AlN, oxygen-hydrogen pair (O_N–H_i), net spin 1 μB at charge +1 and 0 μB at charge 0; r2SCAN (remark: one charge is never the lowest (negative U); such barriers missed their lab check, and real ones can be far lower); classical e⁻ capture barrier (CCD curve crossing, q_initial = +1): 0.98 eV; nonradiative electron capture barrier in the Marcus approximation, charge state +1 before capture: 1.44 eV; classical barrier to hole trapping by the defect in charge state 0, from configuration-coordinate curves: 0.00 eV; activation barrier for capture of a hole at charge 0, Marcus model: 0.02 eV